Calculated properties

| formula | symmetry | case | method | remark | result |
|---|---|---|---|---|---|
| surface-bound Al(CH<sub>2</sub>CHCH<sub>2</sub>)Cl<sub>2</sub> on aluminum-terminated Ni<sub>2</sub>Al<sub>3</sub>(10-11) | - | - | rev-vdW-DF2 | - | vibrational zero-point energy change accompanying adsorption -0.03 eV; q<sub>ads</sub> (Bader) -2.39 e; ΔΦ upon adsorption (1 adsorbate per 1.21 nm²) 0.27 eV; upper end of the adsorbate's harmonic vibrational spectrum 2945 cm-1 |
| indium arsenide (InAs) | F-43m | under (111)[-1-12] shear, all other stress components relaxed | RPBE | - | shear force per unit deformed area at 21% shear strain 4.57 GPa; shear force per unit deformed area at 24.5% shear strain 5.07 GPa; shear force per unit deformed area at 28% shear strain 5.41 GPa; shear force per unit deformed area at 31.5% shear strain 5.47 GPa; shear force per unit deformed area at 35% shear strain 5.31 GPa |
| reaction Cu(CH3C(O)CHC(CH2)O)(acac)* → Cu(acac)* + CH3C(O)CHC(CH2)O* on Al/Cu-terminated θ-CuAl2(101) | - | acac: acetylacetonate | RPBE//rev-vdW-DF2 | this method puts whole depositions too far uphill | ΔE<sub>r</sub> (each adsorbed species calculated separately) -0.79 eV |
| the aqueous oxidation of the Si-Sb bond of SiH2(OH)-SbH2 (a cluster model of antimony-doped silicon) by H2O2 with NH3 | - | 3 further explicit waters, etchant at 1 mol/L, its parts already together, multistep oxidation | ωB97M-V/SMD//B3LYP-D4 | this method missed its lab check | electronic energy ΔE of the product complex referenced to the free reactants -475.0 kJ mol⁻¹ |
| reaction Ru(CH2CHCHCH2)(PhEt)* → Ru(CH2CHCHCH2)* + PhEt* on Ru(0001) | - | PhEt: ethylbenzene | RPBE//rev-vdW-DF2 | this method puts whole depositions too far uphill; a bond is so stretched that an adsorbate may be little more than its pieces | ΔE<sub>r</sub> (each adsorbed species calculated separately) -0.75 eV |
| amorphous SiO<sub>2</sub> with a surface OH density of 4.1 nm⁻² | - | reaction O-H* + O-SnI3* → (O)2SnI2* + HI (later ligand exchange; following O-H* + SnI4 → O-SnI3* + HI; the grafted Sn is bonded to one O of the surface), in-plane supercell area of 1.45 nm² | HSE06-D3(BJ)//r²SCAN+rVV10 with a CCSD(T) cluster correction | not checked against measurements; one patch of a glass that a learned potential made | reaction energy to the separated products 1.48 eV; E<sub>adsorbed</sub> products − E<sub>reactants</sub>, before desorption 1.04 eV; E<sub>des</sub> of the gas-phase product 0.44 eV |
| Si<sub>3</sub>N<sub>4</sub>/Al<sub>0.25</sub>Ga<sub>0.75</sub>N stack with interfaces on the polar Al<sub>0.25</sub>Ga<sub>0.75</sub>N faces | - | N atom (bonded to 3 Ga at 1.84 to 1.85 Å; 0.0 Å from the defect's centre; 1.0 Å into the Al0.25Ga0.75N from the interface at the N face (000-1) of Al0.25Ga0.75N) at an N dangling bond (backed by three Ga) (charge -1; 1.0 Å into the Al0.25Ga0.75N from the interface at the N face (000-1) of Al0.25Ga0.75N) in a stack | r²SCAN ΔSCF on HSE06 geometries | atoms' shifts narrowly missed their lab check; one small model of the interface | ΔBE (N 1s, same atom, with defect minus without) -2.40 eV |
| clean Si(111) 2×2 adatom reconstruction | - | band of the Si-H stretch of SiH bonded to three Si (one mode per cell) at the reacting site after the step SiH2Cl2(g) → SiHCl2* + H* (at an adatom and the nearest rest atom (bare Si and bare Si)), in-plane cell area of 1.5 nm² | rev-vdW-DF2 | not checked against measurements; the product may have lower forms | IR band intensity per simulation cell (electric field along the surface normal) 5.1 km/mol |
| monoclinic zirconia | - | carbon–scandium complex (C<sub>O</sub>–Sc<sub>Zr</sub>), charge +1, spin 1, on the O site with 3 Zr at a mean 2.09 Å, about C1 symmetry, nucleus: O with 4 Zr at 2.12 to 2.33 Å, 2.59 Å from the atom with the most spin | PBEsol on HSE06 geometries | - | ¹⁷O isotropic hyperfine coupling constant -10.1 MHz; anisotropic ¹⁷O hyperfine coupling constant b (A∥ = a + 2b) -2.87 MHz; electric quadrupole interaction constant eQV_zz/h of O-17 -0.90 MHz; spin density integrated over the atom's Voronoi cell 0.044 electrons |
| clean InN(10-10) | - | reaction C3H8(g) → CH(CH3)2* + H* (dissociative adsorption; CH(CH3)2 goes to the In atom and H to the N atom) at two bonded surface atoms (bare In and bare N), 1.61 nm² cell | r²SCAN+rVV10 | - | r(C-In), bond formed, in the product geometry 2.19 angstrom; r(H-N), bond formed, in the product geometry 1.02 angstrom |
| clean (110) surface of molybdenum | - | reacted GeCl4 (split into Ge (on Mo) and 4 × Cl (on Mo)), θ = 0.89 nm⁻² | r²SCAN on r²SCAN+rVV10 geometries | other products may be lower | work function (WF) of the surface with the adsorbed species 4.58 eV |
| the reaction Si2H6* → 2 SiH3* on Si-terminated CoSi2(111) precovered with 2.7 (Cp) per nm² | - | 1.49 nm² cell | rev-vdW-DF2 | this method missed its lab check on clean surfaces' barriers; the barrier may be far too high, as the path may not begin at the reactant's lowest pose; the layer rearranges into a higher form than its reference, and a lower one may exist; the search may have missed a lower arrangement of the layer; the clean surface's cell may differ in width | transition-state destabilisation relative to the clean surface, both energies referenced to the gas (positive = less stable) 0.85 eV |